compound & theory & remark & result \\
\hline
Fm-3m LiF(100) on Fd-3m CoAl2O4(110), fit 2 & r2SCAN+rVV10 & - & ideal work of separation 0.653 J m-2; d_min (film–substrate) 1.88 Å; interface dipole (ID) -2.23 eV \\
chrome carbide (001) on a calcium telluride (100) substrate & r2SCAN+rVV10 & this method failed a lab check: work of separation & ideal work of separation 1.40 J m-2 \\
TbHg(100) on a calcium sulfide (100) substrate & r2SCAN+rVV10 & this method failed a lab check: work of separation & ideal work of separation 1.06 J m-2 \\
Pnma PbCl2(101) on I-42d AgAlTe2(110) & r2SCAN+rVV10 & - & ideal work of separation 0.477 J m-2; d_min (film–substrate) 2.25 Å; interface dipole (ID) -0.928 eV \\